Relaxed structures from a DFT study of interstitial Li at the threading mixed (a+c) dislocation in AlN (P63mc)

They can include metastable forms and reference structures, such as a clean host or a free molecule. Learned potentials proposed many of the starting structures, and made any amorphous part.

The defect in the dipole's cell (Al336LiN336, charge -3), relaxed in r2SCAN:
673
Lattice="18.421 -18.8895 1.8583 18.7425 18.8895 -2.6399 0 0 9.9566" pbc="T T T"
N 21.331 8.978 -1.513
N 22.922 11.649 -1.52
Al 27.485 7.234 -1.399
N 16.771 11.715 -1.42
N 19.872 11.69 -1.388
Al 25.946 9.848 -1.255
Al 13.531 9.929 -1.157
N 18.623 14.416 -1.178
N 21.636 14.372 -1.238
Al 26.071 4.562 -1.065
Al 24.442 7.198 -1.08
N 15.654 14.454 -1.139
Al 15.119 7.203 -0.998
Al 22.889 9.866 -0.983
Al 24.481 12.517 -0.993
Al 23.029 4.521 -0.866
Al 18.267 7.211 -0.88
Al 21.373 7.2 -0.909
Al 16.681 9.913 -0.913
Al 19.804 9.894 -0.868
N 20.45 17.109 -0.921
N 17.385 17.177 -0.876
Al 16.826 4.519 -0.806
Al 19.95 4.52 -0.785
Al 21.435 12.57 -0.787
Al 15.225 12.666 -0.833
Al 31.363 1.151 -0.69
Al 24.808 1.862 -0.737
Al 18.34 12.611 -0.74
Al 34.495 1.011 -0.605
Al 18.654 1.827 -0.603
Al 21.736 1.825 -0.646
Al 17.148 15.348 -0.466
Al 20.161 15.292 -0.515
N 31.921 4.709 -0.252
Al 18.95 18.02 -0.209
Al 9.441 0.461 -0.068
Al 33.406 3.678 -0.078
N 7.093 4.413 -0.015
Al 6.561 0.783 0.071
Al 3.506 0.872 0.091
Al 13.171 -3.681 0.24
N 28.979 4.645 0.338
N 8.824 7.084 0.281
Al 5.429 3.539 0.397
N 10.387 9.867 0.405
N 10.373 4.268 0.476
N 27.445 7.244 0.483
Al 8.618 3.439 0.603
N 11.962 7.104 0.645
N 25.909 9.875 0.63
Al 11.769 -6.383 0.722
Al 30.525 -6.192 0.748
N 8.739 -4.674 0.656
Al 30.566 3.857 0.704
Al 7.186 6.206 0.689
N 7.187 -7.283 0.811
N 26.056 4.548 0.817
N 24.422 7.204 0.807
N 13.562 9.865 0.762
Al 29.027 6.383 0.912
N 15.139 7.167 0.915
N 22.867 9.883 0.91
N 24.435 12.558 0.894
Al 10.258 -9.033 0.99
N 31.083 -4.402 0.969
Al 10.287 -3.882 1.025
N 27.918 1.934 1.031
N 13.667 4.41 0.957
N 23.033 4.51 1.027
Al 10.358 6.129 1.032
N 18.277 7.199 1.024
N 21.37 7.199 0.986
N 16.691 9.902 0.996
N 19.799 9.9 1.033
N 32.758 -1.534 1.092
N 16.846 4.49 1.101
N 19.963 4.505 1.115
Al 27.48 8.992 1.057
N 15.202 12.631 1.062
N 21.405 12.597 1.111
Al 8.755 -6.424 1.223
N 5.863 -4.582 1.195
N 31.397 1.341 1.211
N 24.821 1.836 1.16
Al 11.939 8.971 1.18
N 18.326 12.625 1.168
Al 32.61 -3.409 1.347
N 29.545 -0.609 1.267
N 34.52 1.057 1.301
N 12.488 1.619 1.324
N 15.583 1.768 1.302
N 18.67 1.806 1.298
N 21.749 1.809 1.253
Al 25.993 6.328 1.306
N 23.521 -0.889 1.426
N 26.562 -0.8 1.367
Al 27.645 3.722 1.367
Al 13.554 6.262 1.413
Al 24.421 8.973 1.384
Al 13.608 11.679 1.409
N 20.103 15.332 1.381
N 17.06 15.394 1.414
N 7.813 -1.972 1.515
N 17.398 -0.91 1.545
N 20.463 -0.898 1.483
Al 12.145 3.45 1.534
Al 22.934 6.303 1.538
Al 15.103 8.996 1.477
N 25.296 -3.593 1.635
N 28.293 -3.429 1.591
N 4.765 -1.834 1.636
N 11.31 -1.33 1.634
N 14.327 -0.989 1.629
Al 24.612 3.635 1.607
Al 16.72 6.31 1.599
Al 19.844 6.31 1.633
Al 18.24 9.007 1.605
Al 21.346 8.986 1.571
Al 22.931 11.646 1.57
N 22.324 -14.39 1.719
N 19.211 -14.338 1.744
N 19.187 -3.607 1.717
N 22.244 -3.613 1.656
Al 34.333 -0.769 1.743
Al 15.308 3.59 1.709
Al 21.54 3.614 1.725
Al 16.729 11.717 1.664
Al 19.854 11.688 1.693
N 18.912 18.067 1.687
N 20.901 -6.321 1.834
N 24.012 -6.335 1.835
Al 7.413 -3.753 1.755
Al 31.317 -0.587 1.792
N 9.413 0.493 1.795
Al 26.436 1.008 1.789
Al 29.534 1.268 1.824
Al 18.44 3.617 1.76
N 33.394 3.76 1.796
N 16.154 -14.277 1.905
N 20.923 -11.692 1.869
N 24.067 -11.745 1.916
N 19.414 -8.997 1.945
N 22.524 -9.031 1.902
N 17.821 -6.306 1.945
N 16.144 -3.628 1.851
Al 20.25 0.913 1.935
Al 23.338 0.923 1.871
Al 18.532 14.406 1.922
Al 21.597 14.357 1.851
Al 15.424 14.472 1.903
Al 18.845 -17.969 1.988
N 17.83 -11.65 1.98
N 25.667 -9.049 2.009
N 27.172 -6.31 1.964
Al 4.443 -3.644 2.018
Al 28.189 -1.661 1.995
N 6.572 0.822 1.961
Al 14.11 0.842 2.003
N 3.531 0.903 1.99
Al 17.171 0.905 1.972
Al 33.016 1.975 2.045
N 16.339 -8.976 2.132
N 13.143 -3.755 2.105
Al 22.041 -1.797 2.113
Al 25.12 -1.765 2.059
Al 20.729 -15.298 2.233
N 14.769 -6.341 2.185
Al 18.974 -1.797 2.174
Al 11.17 0.529 2.179
Al 17.328 17.142 2.222
Al 20.402 17.083 2.157
Al 17.662 -15.258 2.321
N 14.779 -11.596 2.26
Al 20.75 -4.51 2.328
Al 23.825 -4.506 2.299
Al 26.945 -4.429 2.295
Al 15.918 -1.82 2.27
Al 9.485 -1.473 2.341
Al 6.364 -1.014 2.301
N 5.455 3.573 2.305
Al 22.464 -12.621 2.422
Al 22.472 -7.221 2.444
Al 17.705 -4.507 2.433
Al 12.884 -1.969 2.398
Al 3.277 -0.919 2.374
Al 19.365 -12.588 2.459
Al 20.966 -9.911 2.497
Al 24.085 -9.936 2.525
N 13.268 -8.976 2.46
Al 19.38 -7.207 2.502
Al 25.609 -7.205 2.514
N 8.636 3.444 2.495
N 30.434 3.707 2.477
Al 17.889 -9.889 2.618
N 30.443 -6.404 2.611
N 11.719 -6.347 2.6
N 7.209 6.218 2.599
Al 16.309 -12.552 2.656
N 11.729 -11.602 2.682
Al 27.23 -9.96 2.71
Al 16.333 -7.207 2.689
Al 14.704 -4.555 2.652
Al 8.194 1.604 2.659
Al 5.116 1.745 2.675
Al 2.033 1.802 2.691
Al 28.754 -7.185 2.821
N 10.159 -3.663 2.793
Al 31.962 4.591 2.83
N 28.968 6.336 2.791
Al 14.841 -9.86 2.891
N 10.21 -9.002 2.871
Al 30.735 -4.462 2.929
N 27.433 8.964 2.939
Al 13.295 -7.22 3.02
Al 7.092 4.377 3.05
N 10.41 6.123 2.956
Al 13.308 -12.479 3.067
N 8.701 -6.366 3.102
Al 11.709 -4.565 3.119
N 11.961 8.956 3.103
N 32.379 -3.428 3.231
N 27.541 3.651 3.235
N 25.937 6.299 3.191
Al 11.79 -9.87 3.28
N 13.58 6.243 3.324
Al 8.791 7.083 3.348
N 24.384 8.957 3.272
N 13.577 11.752 3.295
N 12.132 3.453 3.428
N 22.894 6.281 3.432
N 15.108 9.003 3.39
Al 10.27 -7.262 3.468
N 24.546 3.599 3.498
Al 29.136 4.563 3.476
N 16.715 6.296 3.505
N 19.822 6.291 3.532
N 18.244 8.997 3.507
N 21.329 8.979 3.466
Al 10.338 9.879 3.501
N 22.919 11.65 3.459
N 7.311 -3.665 3.619
N 34.276 -0.759 3.614
N 15.288 3.566 3.616
N 21.492 3.585 3.624
Al 10.409 4.304 3.561
Al 27.504 7.206 3.578
N 16.759 11.704 3.569
N 19.864 11.694 3.592
N 31.318 -0.594 3.654
N 26.372 0.961 3.689
N 29.468 1.207 3.689
N 18.406 3.592 3.664
Al 11.944 7.137 3.705
Al 25.952 9.838 3.724
N 15.575 14.436 3.74
N 21.623 14.376 3.743
Al 8.856 -4.634 3.775
N 20.202 0.88 3.835
N 23.28 0.888 3.771
Al 13.51 9.945 3.845
N 18.589 14.427 3.814
N 18.875 -17.935 3.891
Al 7.235 -7.27 3.911
N 4.376 -3.595 3.908
N 28.162 -1.692 3.897
N 14.083 0.804 3.898
N 17.134 0.87 3.87
N 33.015 2.019 3.912
Al 26.088 4.555 3.914
Al 24.449 7.194 3.898
N 21.992 -1.83 4.012
N 25.07 -1.801 3.961
Al 13.644 4.463 4.02
Al 15.113 7.204 3.984
Al 22.89 9.865 3.996
Al 24.481 12.514 3.985
N 20.752 -15.268 4.135
N 18.926 -1.832 4.071
N 11.152 0.556 4.052
Al 23.036 4.518 4.112
Al 18.267 7.211 4.1
Al 21.375 7.2 4.069
Al 16.675 9.911 4.068
Al 19.8 9.896 4.11
Al 15.211 12.701 4.133
N 20.437 17.114 4.057
N 17.357 17.192 4.118
N 17.675 -15.222 4.215
N 20.705 -4.538 4.225
N 23.778 -4.539 4.201
N 26.848 -4.51 4.194
N 15.873 -1.861 4.165
Al 32.66 -1.712 4.199
N 9.429 -1.369 4.24
N 6.311 -0.957 4.203
Al 24.813 1.851 4.241
Al 27.885 1.976 4.153
Al 16.826 4.519 4.173
Al 19.953 4.519 4.194
Al 18.325 12.616 4.239
Al 21.429 12.572 4.193
N 22.474 -12.601 4.324
N 22.442 -7.237 4.347
Al 5.867 -4.604 4.296
N 17.654 -4.538 4.324
N 12.864 -2.025 4.276
N 3.23 -0.87 4.273
Al 31.348 1.223 4.275
Al 21.738 1.824 4.332
N 19.365 -12.566 4.354
N 20.954 -9.905 4.395
N 24.084 -9.94 4.432
N 19.344 -7.219 4.397
N 25.578 -7.24 4.426
Al 26.583 -0.799 4.435
Al 29.576 -0.592 4.359
Al 34.467 0.972 4.391
Al 12.491 1.691 4.395
Al 15.57 1.803 4.378
Al 18.655 1.826 4.376
N 16.296 -12.523 4.542
N 17.864 -9.881 4.51
N 14.636 -4.593 4.534
Al 23.524 -0.873 4.505
N 8.147 1.67 4.55
Al 17.039 15.344 4.468
Al 20.138 15.297 4.462
Al 17.369 -17.034 4.617
N 27.239 -9.988 4.63
N 16.283 -7.222 4.577
Al 28.338 -3.479 4.64
Al 7.754 -2.045 4.615
Al 17.388 -0.886 4.625
Al 20.455 -0.881 4.562
N 1.998 1.847 4.591
N 5.082 1.795 4.574
N 28.7 -7.246 4.711
N 29.947 -4.479 4.681
Al 22.238 -3.597 4.736
Al 25.307 -3.571 4.714
Al 4.723 -1.865 4.716
Al 11.28 -1.209 4.731
Al 14.316 -0.946 4.706
N 31.862 4.67 4.691
Al 19.239 -14.377 4.829
Al 22.339 -14.42 4.795
N 14.798 -9.866 4.776
Al 19.18 -3.592 4.799
Al 18.928 18.021 4.769
N 13.259 -12.498 4.937
Al 20.934 -11.706 4.948
N 13.234 -7.247 4.903
Al 20.895 -6.309 4.912
Al 23.994 -6.313 4.908
Al 16.145 -3.605 4.938
Al 9.44 0.462 4.911
Al 33.383 3.681 4.901
Al 16.2 -14.329 4.998
Al 24.06 -11.753 4.986
Al 19.423 -8.999 5.027
Al 22.52 -9.025 4.977
Al 17.826 -6.298 5.03
Al 27.113 -6.259 5.03
N 11.621 -4.646 4.985
Al 6.56 0.784 5.05
N 7.095 4.418 4.966
Al 17.859 -11.672 5.066
Al 25.648 -9.036 5.073
Al 3.503 0.872 5.071
N 11.742 -9.892 5.161
Al 16.361 -8.986 5.223
Al 13.17 -3.683 5.219
N 10.211 -7.294 5.346
Al 14.788 -6.328 5.281
Al 30.28 -6.263 5.296
N 29.046 4.561 5.336
N 8.829 7.103 5.267
Al 14.823 -11.641 5.362
Al 5.429 3.541 5.377
N 10.392 9.932 5.418
N 10.375 4.276 5.457
N 27.459 7.219 5.453
Al 13.308 -9.002 5.555
N 8.736 -4.678 5.634
Al 8.62 3.444 5.584
N 11.963 7.127 5.623
N 25.914 9.866 5.607
Al 11.769 -6.388 5.701
Al 7.19 6.216 5.671
Al 11.793 -11.651 5.789
N 7.188 -7.289 5.791
Al 30.62 3.67 5.818
N 26.073 4.537 5.795
N 24.429 7.198 5.785
N 13.523 9.97 5.754
N 13.667 4.419 5.936
Al 29.042 6.327 5.873
N 15.125 7.196 5.894
N 22.869 9.88 5.888
N 24.437 12.554 5.872
Al 10.263 -9.042 5.971
Al 10.286 -3.888 6.003
N 32.72 -1.503 6.038
N 31.219 1.835 6.024
N 27.928 1.896 6.044
N 23.036 4.51 6.004
Al 10.362 6.142 6.011
N 18.273 7.205 6.002
N 21.371 7.198 5.964
Al 27.486 8.972 6.03
N 16.682 9.918 5.973
N 19.797 9.901 6.01
N 24.816 1.836 6.136
N 16.842 4.499 6.079
N 19.962 4.508 6.093
N 18.324 12.625 6.146
N 21.406 12.595 6.09
N 15.196 12.707 6.054
Al 8.756 -6.429 6.202
N 5.858 -4.583 6.175
N 29.579 -0.625 6.241
N 21.746 1.81 6.23
Al 11.937 9.005 6.161
N 26.54 -0.798 6.32
N 34.466 1.094 6.29
N 12.488 1.622 6.302
N 15.582 1.771 6.28
N 18.668 1.808 6.276
Al 27.666 3.693 6.343
Al 26.004 6.318 6.283
Al 13.503 11.874 6.319
N 23.516 -0.886 6.401
Al 13.551 6.275 6.392
Al 15.08 9.044 6.448
Al 24.425 8.969 6.361
N 20.115 15.336 6.356
N 17.078 15.395 6.378
N 17.334 -16.994 6.513
N 28.213 -3.397 6.515
N 7.811 -1.972 6.493
N 17.397 -0.909 6.523
N 20.461 -0.897 6.46
Al 12.145 3.455 6.511
Al 22.936 6.302 6.515
Al 21.345 8.986 6.548
Al 22.933 11.643 6.547
Al 29.997 -3.99 6.634
N 22.241 -3.611 6.635
N 25.289 -3.582 6.616
Li 32.638 -3.394 6.573
N 4.76 -1.833 6.615
N 11.31 -1.327 6.613
N 14.327 -0.988 6.607
Al 24.617 3.634 6.582
Al 16.712 6.323 6.575
Al 19.842 6.313 6.61
Al 18.233 9.014 6.582
Al 16.713 11.732 6.63
N 22.322 -14.39 6.699
N 19.205 -14.342 6.723
Al 7.41 -3.755 6.733
N 19.185 -3.607 6.696
Al 34.246 -0.756 6.681
Al 15.307 3.594 6.687
Al 18.438 3.621 6.737
Al 21.541 3.615 6.702
Al 19.852 11.686 6.67
N 18.926 18.072 6.666
N 20.921 -11.693 6.847
N 20.899 -6.321 6.814
N 24.009 -6.331 6.816
N 16.143 -3.628 6.829
N 9.412 0.494 6.774
Al 23.333 0.926 6.849
Al 26.426 1.006 6.763
Al 29.603 1.183 6.788
N 33.372 3.807 6.788
Al 21.604 14.356 6.826
N 16.144 -14.281 6.884
N 24.068 -11.742 6.895
N 19.412 -8.998 6.924
N 22.525 -9.031 6.881
N 17.819 -6.308 6.923
N 27.148 -6.265 6.941
Al 31.115 -1.478 6.926
N 6.57 0.823 6.939
Al 17.17 0.907 6.95
Al 20.248 0.914 6.913
Al 18.551 14.408 6.877
Al 15.5 14.503 6.919
Al 18.839 -17.974 6.972
N 17.826 -11.652 6.958
N 25.67 -9.038 6.985
Al 4.436 -3.644 6.996
Al 25.104 -1.756 7.039
Al 28.137 -1.604 6.951
Al 14.109 0.844 6.981
N 3.525 0.904 6.969
Al 32.923 2.017 6.993
N 16.335 -8.981 7.111
N 13.143 -3.755 7.083
Al 22.036 -1.795 7.091
Al 20.412 17.084 7.133
Al 20.726 -15.299 7.212
N 14.768 -11.611 7.243
N 14.767 -6.342 7.164
N 30.351 -6.066 7.235
Al 15.918 -1.82 7.248
Al 18.972 -1.797 7.152
Al 11.17 0.531 7.157
Al 17.349 17.149 7.172
Al 17.65 -15.268 7.298
Al 20.749 -4.51 7.307
Al 23.819 -4.503 7.278
Al 26.903 -4.417 7.302
Al 9.485 -1.474 7.319
Al 6.361 -1.014 7.279
N 5.455 3.576 7.283
Al 19.362 -12.59 7.437
Al 22.464 -12.62 7.401
N 13.264 -8.98 7.438
Al 22.472 -7.22 7.424
Al 17.704 -4.507 7.411
Al 12.883 -1.968 7.376
Al 3.269 -0.919 7.352
Al 20.966 -9.911 7.475
Al 24.09 -9.931 7.503
Al 19.379 -7.208 7.481
Al 25.615 -7.196 7.497
N 8.637 3.447 7.475
Al 16.305 -12.555 7.635
Al 17.887 -9.891 7.596
N 11.718 -6.349 7.578
Al 14.703 -4.556 7.63
Al 8.193 1.605 7.637
N 30.423 3.85 7.603
N 7.217 6.229 7.579
N 11.727 -11.611 7.663
Al 27.238 -9.927 7.702
Al 16.331 -7.21 7.667
Al 5.114 1.747 7.653
Al 2.024 1.803 7.668
N 10.211 -9.007 7.85
Al 28.813 -7.035 7.754
N 10.159 -3.664 7.77
Al 31.968 4.67 7.838
N 28.939 6.393 7.752
Al 14.835 -9.869 7.868
N 10.414 6.131 7.933
N 27.424 8.982 7.914
Al 13.29 -12.523 8.032
Al 13.294 -7.223 7.998
Al 7.094 4.384 8.027
N 8.702 -6.369 8.08
Al 11.71 -4.566 8.097
N 11.979 8.963 8.076
N 27.522 3.665 8.208
N 25.931 6.306 8.171
N 24.383 8.96 8.25
Al 11.789 -9.88 8.261
N 13.582 6.246 8.303
Al 8.802 7.102 8.323
N 13.615 11.748 8.262
Al 10.27 -7.267 8.446
N 12.132 3.456 8.404
Al 29.064 4.651 8.441
N 22.89 6.282 8.409
N 15.125 9 8.355
N 24.536 3.604 8.473
Al 10.408 4.308 8.536
N 16.717 6.296 8.479
N 19.821 6.292 8.51
N 18.246 8.999 8.484
Al 10.388 9.946 8.451
N 7.314 -3.667 8.596
N 32.52 -3.281 8.649
N 34.327 -0.695 8.582
N 15.287 3.567 8.593
N 18.405 3.592 8.641
N 21.489 3.586 8.601
N 31.278 -0.67 8.659
N 26.364 0.984 8.663
N 29.514 1.229 8.685
Al 11.945 7.141 8.683
Al 8.858 -4.636 8.753
N 28.08 -1.599 8.839
N 17.133 0.871 8.848
N 20.201 0.881 8.813
N 23.277 0.892 8.75
N 18.857 -17.93 8.873
Al 7.238 -7.277 8.887
N 4.381 -3.596 8.885
N 25.056 -1.788 8.943
N 14.083 0.806 8.876
N 32.982 2.016 8.891
N 18.925 -1.831 9.05
N 21.987 -1.829 8.99
N 11.152 0.558 9.03
Al 13.644 4.465 8.997
N 20.749 -15.267 9.113
N 15.874 -1.86 9.143
Al 27.895 1.996 9.093
N 17.667 -15.214 9.191
N 20.711 -4.537 9.203
N 23.793 -4.534 9.178
N 26.895 -4.467 9.196
Al 30.838 -3.733 9.182
Al 32.784 -1.556 9.177
N 9.431 -1.37 9.217
N 6.314 -0.958 9.18
N 19.367 -12.563 9.332
N 22.478 -12.597 9.303
N 22.457 -7.232 9.327
Al 5.871 -4.607 9.272
N 17.657 -4.536 9.302
N 12.865 -2.024 9.254
N 3.236 -0.87 9.25
N 20.959 -9.903 9.373
N 24.097 -9.93 9.41
N 19.351 -7.216 9.375
N 25.625 -7.219 9.41
Al 26.543 -0.76 9.434
Al 29.521 -0.585 9.354
Al 12.491 1.692 9.373
Al 15.57 1.803 9.355
N 16.301 -12.511 9.522
N 17.868 -9.877 9.488
N 14.638 -4.59 9.512
Al 20.453 -0.881 9.541
Al 23.513 -0.869 9.487
N 8.147 1.668 9.527
Al 17.342 -17.026 9.587
N 27.266 -9.946 9.614
N 16.288 -7.216 9.554
Al 7.756 -2.047 9.593
Al 17.388 -0.886 9.603
N 2.003 1.85 9.568
N 5.083 1.794 9.551
N 28.887 -7.078 9.706
Al 22.245 -3.596 9.715
Al 25.319 -3.559 9.701
Al 28.361 -3.35 9.679
Al 4.728 -1.866 9.692
Al 11.281 -1.209 9.708
Al 14.317 -0.944 9.684
Al 19.236 -14.375 9.804
Al 22.338 -14.418 9.772
N 14.803 -9.849 9.751
Al 19.184 -3.591 9.777
N 13.262 -12.453 9.91
Al 20.936 -11.704 9.926
N 13.236 -7.241 9.881
Al 20.903 -6.307 9.89
Al 24.016 -6.307 9.886
Al 16.148 -3.604 9.916
Al 16.197 -14.316 9.975
Al 17.864 -11.667 10.045
Al 24.064 -11.746 9.964
Al 19.428 -8.996 10.005
Al 22.526 -9.022 9.956
Al 17.831 -6.295 10.007
Al 27.184 -6.225 10.016
N 11.622 -4.642 9.963
N 11.74 -9.874 10.141
Al 25.661 -9.021 10.057
Al 16.367 -8.978 10.2
Al 14.83 -11.619 10.331
N 10.21 -7.286 10.324
Al 14.791 -6.325 10.258
Al 13.31 -8.994 10.532
Al 11.782 -11.633 10.756
N 17.346 -16.974 11.486
